r2SCAN run on Zn3PbTe4 in P6_3mc finished: hole mass (harmonic mean over directions) = 0.577 m_e
rVV10 run on ordered MoS0.25Se1.75 in Pm, uniaxial [100] strain of +2.4% finished: hole mass (harmonic mean over directions) = 0.835 m_e
r2SCAN run on TaNbO5 in Pm, +1% biaxial strain in the (001) plane (remark: doubtful) finished: hole mass (harmonic mean over directions) = 2.180 m_e
PBE run on HfSi3O8 in C2 (remark: doubtful) finished: hole mass (harmonic mean over directions) = 2.144 m_e
mBJ run on MgScGaO4 in R3m, +3% biaxial strain in the (0001) plane, other dimensions held finished: hole mass (harmonic mean over directions) = 1.724 m_e
LDA run on BaTiO2S in Pm, uniaxial [010] strain of -1.6% finished: hole mass (harmonic mean over directions) = 0.555 m_e, energy relative to the unstrained cell = 1.160 meV/atom, uniaxial stress, positive in tension = -1.289 GPa
LDA run on LiOH in P4/nmm, -1% biaxial strain in the (001) plane finished: hole mass (harmonic mean over directions) = 1.645 m_e, energy relative to the unstrained cell = 0.466 meV/atom, mean in-plane stress, positive in tension = -0.891 GPa
PBEsol run on ordered Mg0.5Zn0.5O in P3m1, (0001) in-plane biaxial strain of +3%, no out-of-plane cell relaxation finished: hole mass (harmonic mean over directions) = 0.812 m_e, energy relative to the unstrained cell = 19.29 meV/atom, mean in-plane stress, positive in tension = 8.399 GPa
GLLB-SC run on Hf2ZrTiO8 in Cm (remark: doubtful) finished: hole mass (harmonic mean over directions) = 3.741 m_e
LDA run on InGa5P3As3 in P3m1 (remark: doubtful: the gap is so narrow that the bands may be inverted) finished: hole mass (harmonic mean over directions) = 0.055 m_e
PBEsol+U run on Ti2N2ClBr in Pmm2 (remark: doubtful) finished: hole mass (harmonic mean over directions) = 0.361 m_e
mBJ run on anhydrite (calcium sulphate), uniaxial [100] strain of +1.6% (remark: doubtful) finished: hole mass (harmonic mean over directions) = 5.545 m_e
LDA run on ordered Zr0.5Ti0.5O2 in P2_1/m, under an applied pressure of 3 GPa (remark: doubtful: the cell's symmetry or starting geometry may have kept it from a lower structure) finished: hole mass (harmonic mean over directions) = 2.432 m_e
PBEsol run on In2AlN3 in C2/c (remark: doubtful) finished: hole mass (harmonic mean over directions) = 0.756 m_e
PBEsol run on marcasite-type ruthenium diphosphide in Pnnm, uniaxial [100] strain of +3% (remark: doubtful: the gap is so narrow that the bands may be inverted) finished: hole mass (harmonic mean over directions) = 0.243 m_e
AM05 run on In2GeSiO7 in Cm (remark: doubtful) finished: hole mass (harmonic mean over directions) = 1.774 m_e
PBE run on ordered AlP0.75As0.25 in Amm2, +1% (001) biaxial strain finished: hole mass (harmonic mean over directions) = 0.305 m_e, energy relative to the unstrained cell = 1.568 meV/atom, mean in-plane stress, positive in tension = 1.184 GPa
PBE run on NaLiNb2O6 in R3 finished: hole mass (harmonic mean over directions) = 2.957 m_e
r2SCAN run on TlSbO3 in R-3 finished: hole mass (harmonic mean over directions) = 2.495 m_e
PBE+D3(BJ) run on β-bismuth(I) iodide in C2/m, uniaxially strained by +1.5% along [100], zero transverse strain finished: hole mass (harmonic mean over directions) = 0.677 m_e, energy relative to the unstrained cell = 0.609 meV/atom, uniaxial stress, positive in tension = 0.333 GPa
r2SCAN run on ordered Hf0.5Ti0.5O2 in Pc finished: hole mass (harmonic mean over directions) = 1.246 m_e
PBE run on BiTaSe4 in I4_1/amd (remark: doubtful) finished: hole mass (harmonic mean over directions) = 3.500 m_e
PBEsol run on ScIn3O6 in R3 (remark: doubtful) finished: hole mass (harmonic mean over directions) = 1.931 m_e
PBEsol run on LaScAl2O6 in P2_1/c finished: hole mass (harmonic mean over directions) = 1.441 m_e
LDA run on AlB3N3Sb in Imm2 finished: hole mass (harmonic mean over directions) = 0.499 m_e
LDA run on Pb3SeO6 in Cmcm (remark: doubtful) finished: hole mass (harmonic mean over directions) = 3.457 m_e
PBE run on germanium(II) sulfide (GeS), sheet, +1.2% in-plane biaxial strain (remark: doubtful: it relaxed to a cell whose proportions differ from the given one's by over 8%) finished: hole mass (harmonic mean over directions) = 0.853 m_e, energy relative to the unstrained cell = 1.147 meV/atom, mean in-plane stress, positive in tension = 0.529 N/m
PBE run on strontium titanium oxide (SrTiO3) in P6_3/mmc, +2.4% (0001) biaxial strain finished: hole mass (harmonic mean over directions) = 1.567 m_e, energy relative to the unstrained cell = 12.26 meV/atom, mean in-plane stress, positive in tension = 6.526 GPa
RPBE run on Ga3Al3AsP5 in P1 finished: hole mass (harmonic mean over directions) = 0.268 m_e
PBEsol run on Sc3YB2N6 in Cm, (100) in-plane biaxial strain of -3%, no out-of-plane cell relaxation finished: hole mass (harmonic mean over directions) = 1.443 m_e, energy relative to the unstrained cell = 21.31 meV/atom, mean in-plane stress, positive in tension = -8.088 GPa
rev-vdW-DF2 run on Al4Se3S in P3m1 finished: hole mass (harmonic mean over directions) = 0.445 m_e
PBEsol run on ScGa2AlN4 in P-42m, +0.5% (001) biaxial strain finished: hole mass (harmonic mean over directions) = 1.642 m_e, energy relative to the unstrained cell = 0.342 meV/atom, mean in-plane stress, positive in tension = 0.996 GPa